Calculated properties

Q: What does DFT-HSE06 give for a N–La defect pair (N_O–La_Zr) in m-zirconium oxide (charge -1, spin 1/2, on the O site with 4 Zr at a mean 2.21 Å, about C1 symmetry, nucleus: Zr with 6 O at 2.06 to 2.26 Å and 1 N at 2.28 Å, 2.28 Å from the atom with the most spin) (remark: this charge is never the stable one; the isotropic part is numerically unsure by about 3 MHz; the isotropic part lacks core polarization)?
A: The ⁹¹Zr Fermi contact term A_iso is 10.4 MHz.

Task: estimate the r2SCAN on r2SCAN+rVV10 geometries result for an N atom (in C6H18N3Sn; bonded to 2 C and Sn; one of 3 alike) of the adsorbed product of the step N-H* + Sn(NMe2)4 → N-Sn(NMe2)3* + HNMe2 on low-cristobalite SiO2(101) covered with NH2 at an areal density of 4.9 nm⁻² (θ = 0.61 nm⁻²) (remark: one of several forms of this termination; the surface is metastable, as it has a lower form; the product may have lower forms).
Answer: Q_Bader of N (ground state) -1.27 e, atoms-in-molecules (AIM) charge on N with the core vacancy present and its charge counted -1.18 e, extra electrons in the adsorbate's Bader volumes with the core hole relative to the ground state (overestimate of charge transfer) 0.13 and max–min spread in initial-state N 1s chemical shifts among like atoms 0.18 eV

Q: What does DFT-HSE06 give for interstitial C near the interface of SiO2 on the polar faces of 4H-SiC (model 3) (0.6 Å into the amorphous SiO2 from interface 2, the C face, (000-1), of 4H-SiC against SiO2, bonded to 1 C + 1 O at charge +2, bonded to 1 C + 1 H + 1 O + 1 Si at charge -2) (remark: one site in one model; the defect moves or rebonds away from this site)?
A: The net magnetic moment (spin only) in charge state -1 is 1 μ_B, the length of the shortest bond formed by the C atom, with O, charge state -1 is 1.245 Å, the partial charge of the carbon atom from intrinsic atomic orbitals, charge state -1 is 0.60 e and the largest atomic Hirshfeld spin population, on Si, charge state -1 is 0.59 μ_B.

Task: estimate the DFT-PBEsol result for Ar at the coincidence-site interface joining Mo(001) to TiN(001) (one solute atom per 0.79 nm², with TiN strained -0.7% and -0.7% to fit a 8:9 surface-cell match at 45° rotation) (remark: the same calculation in r2SCAN missed its lab check; an idealized interface, with no sites tried inside the TiN; a lower, rearranged form isn't counted).
Answer: change in ideal work of separation per segregant atom, Rice-Wang thermodynamic model, segregant on the Mo fracture surface (negative if embrittling) -4.84 eV

Q: What does r2SCAN with semicore states give for an O atom (bonded to 2 Ga and 1 Zn at 1.84 to 2.08 Å) in amorphous GaZnO_x (Ga/Zn = 5/1) (defect-free, melt-quenched sample 5) (remark: such values missed their lab check; a learned potential made the glass)?
A: The nuclear quadrupole coupling constant C_Q of ¹⁷O is 5.54 MHz.

Q: What does optB86b-vdW give for a 6-layer stack of BN in Ab Bc Ca Ab Bc Ab stacking (sites lettered from the bottom, anions in capitals) (remark: not checked against measurements)?
A: The lattice constant a (taken from the isolated layer and kept fixed) is 2.510 Å, the electrostatic potential difference (vacuum above minus vacuum below) is 438.2 mV and the 2D sheet polarization normal to the plane (positive toward the top) is 3.88 pC/m.

Task: estimate the DFT-r2SCAN result for ordered Sb-for-P substitution (1 per 8 P sites) in indium(III) phosphide [F-43m, #216] (neutral In8P7Sb supercell, space group F-43m, uniaxial tension along [111], all other stress components relaxed).
Answer: ε_trans (⊥ load, ⊥ [1-10]) at ε_axial = +15% -2.0 %, ε_trans (⊥ load, ⊥ [1-10]) at ε_axial = +17.5% -1.9 % and ε_trans (⊥ load, ⊥ [1-10]) at ε_axial = +20% -1.5 %

Task: estimate the DFT-r2SCAN result for GaAs (F-43m) at a substitutional Ca doping level of 6.9×10²⁰ cm⁻³ (Ga-site dopant fraction x = 3.12%) (neutral dopants in a periodic supercell, undoped r2SCAN lattice parameters, without SOC) (remark: not checked against measurements; the mass is rough, as the band is strongly mixed).
Answer: Fermi velocity relative to that of the undoped band, corrected for supercell zone folding 0.73

Task: estimate the transition-state theory on HSE06-D3(BJ)//r2SCAN+rVV10 result for the ligand transfer F* + BBr3 → Br* + BFBr2, which hands Br to a top Hf atom (originally bonded to 6 F) on a-HfF4 (1.39 nm² supercell) (remark: r2SCAN+rVV10 missed its lab check on barriers; one site of one small amorphous model).
Answer: log10 of the rate per empty site in s⁻¹ for gas-phase reactant at 1 Torr crossing the barrier at 150 °C 3.8, log10 of the rate per empty site in s⁻¹ for gas-phase reactant at 1 Torr crossing the barrier at 250 °C 3.2 and log10 of the rate per empty site in s⁻¹ for gas-phase reactant at 1 Torr crossing the barrier at 350 °C 2.7

Q: What does DFT-HSE06 give for an Y–In defect pair (Y_Hf–In_Hf) in monoclinic hafnium dioxide (charge -1, spin 1/2, about C1 symmetry, nucleus: O with 4 Hf at 2.14 to 2.26 Å, 2.69 Å from the atom with the most spin) (remark: this charge is never the stable one)?
A: The isotropic hyperfine interaction with the oxygen-17 nucleus is -4.54 MHz, the anisotropic ¹⁷O hyperfine coupling constant b (A∥ = a + 2b) is -4.76 MHz, the ¹⁷O nuclear quadrupole coupling e²Qq/h is 0.69 MHz, the electric field gradient asymmetry parameter is 0.87, the Voronoi atomic spin population ρ is 0.024 electrons and the Ns↑ − Ns↓ in the atom's PAW sphere is 0.001 electrons.

Q: What does rev-vdW-DF2 give for the cross-layer V_S–Se_S complex in freestanding single-layer 2H-WS2 (remark: not checked against measurements)?
A: The binding energy of the complex (neutral pair from neutral constituents, isolated defects minus complex) is -0.05 eV.

Task: estimate the ωB97X-D3(BJ) result for the gas-phase insertion NbH3Cp2 + SiCl2 → NbH2(SiHCl2)Cp2.
Answer: entropy of reaction at 298 K and 1 bar -182.5 J/(mol K) and ZPE contribution to the enthalpy of reaction 11.0 kJ mol⁻¹

Q: What does LAK on r2SCAN geometries give for a Zn atom (bonded to 4 O at 1.92 to 2.05 Å) (the higher in coupling of 2 such) in amorphous GaZnO_x (Ga/Zn = 1/2) (defect-free, melt-quenched sample 5) (remark: such values missed their lab check; a learned potential made the glass)?
A: The ⁶⁷Zn NQCC (C_Q) is 19.0 MHz.

Q: What does PBEsol on r2SCAN geometries give for a single Sr impurity in porous organosilicate glass (SiCOH) with methyl groups numbering two-thirds of the Si atoms (charge state +1, EF at midgap, averaged over the lowest-energy site of each cell) (remark: not checked against measurements; the glass is a bond-switching model)?
A: The incorporation energy with respect to bulk Sr is -0.29 eV and the solution energy relative to a free Sr atom is -2.10 eV.

Task: estimate the binary-encounter-Bethe (BEB) theory on G0W0 levels//ωB97X-D3(BJ) result for gaseous Mn2(CO)10 (name: dimanganese decacarbonyl) (remark: not checked against measurements).
Answer: total electron impact ionisation cross-section at 8 eV 0.0176 Å², total electron impact ionisation cross-section at 10 eV 0.754 Å², total electron impact ionisation cross-section at 12 eV 1.83 Å², total electron impact ionisation cross-section at 15 eV 3.38 Å², total electron impact ionisation cross-section at 20 eV 9.33 Å² and total electron impact ionisation cross-section at 30 eV 20.9 Å²

Task: estimate the harmonic transition-state theory on optB88-vdW//rev-vdW-DF2 result for *CH2N(CH2)CH2CH2N → *CH2N(CH)CH2CH2N + *H on the Co/Si-terminated CoSi2(110) facet (remark: the same calculation in rev-vdW-DF2 missed its lab check on barriers).
Answer: log10(kf/s⁻¹) at 200 °C 7.3, log10(kf/s⁻¹) at 300 °C 8.4, log10(kf/s⁻¹) at 400 °C 9.2 and log10(k_rev/s⁻¹) at 300 °C, per site at unit coverages 8.5